Task: estimate the rev-vdW-DF2 result for the reaction Cu(P(CH3)3)(acac)(g) + 7/4 O2(g) → Cu(s) + CH3C(O)CHCO(g) + P(CH3)3(g) + CO2(g) + 3/2 H2O(g) (acac: acetylacetonate) (remark: this method missed its lab check, putting depositions too far uphill).
Answer: ΔE_rxn (electronic) -5.85 eV, Gibbs free energy change at 200 °C for gaseous reactants and products each at 1 bar -7.19 eV, Gibbs free energy change at 300 °C for gaseous reactants and products each at 1 bar -7.46 eV and Gibbs free energy change at 400 °C for gaseous reactants and products each at 1 bar -7.72 eV

Task: estimate the r²SCAN+rVV10//rev-vdW-DF2 result for the reaction Ir(EtCp)(cod)(g) + 26/5 N2H4(g) → Ir(s) + 52/5 HCN(g) + 13/2 H2(g) + 23/5 CH4(g) (cod: 1,5-cyclooctadiene) (remark: this method missed its lab check, putting depositions too far uphill).
Answer: ΔE_rxn (electronic) 9.36 eV, Gibbs free energy change at 200 °C for gaseous reactants and products each at 1 bar -4.19 eV, Gibbs free energy change at 300 °C for gaseous reactants and products each at 1 bar -6.47 eV and Gibbs free energy change at 400 °C for gaseous reactants and products each at 1 bar -8.77 eV